Computed values

Compound; System; Functional; Remark; Bond length Cl-Mo [Å]; Height above the adsorbate-free surface's top heavy atom [Å]
AlN(10-10), with one OH on each top Al and one H on each top N; "Cl atom (in ClMoO2; bonded to Mo) of the adsorbed product of the step O-H* + MoO2Cl2 → O-MoO2Cl* + HCl, coverage 1.08 per nm²"; r2SCAN+rVV10; "the surface is metastable, as it has a lower form; the product may have lower forms"; 2.30; 2.9
silanol-terminated SiO2 (α-cristobalite, (101) face) with 4.9 single ≡Si–OH sites per nm²; "Cl atom (in Cl2MoO; bonded to Mo) of the adsorbed product of the step O-MoOCl3* + H → O-MoOCl2* + HCl (earlier: MoOCl4 binds at O-H and loses Cl as HCl), surface concentration Γ = 0.61 nm⁻²"; r2SCAN+rVV10; the product may have lower forms; 2.29; 2.6